DFT results

Calculations on P substituting for As (site 1 of 2) in hexagonal Co2As (P-62m) (1-in-9 replacement) with mBEEF yield a density of states within about 0.4 eV of the Fermi level of 0.663 states/eV per atom, a spin polarisation near the Fermi level of -41.43 %, a net spin moment of the cell of 13.26 μB and a largest spin moment on one atom of 1.228 μB.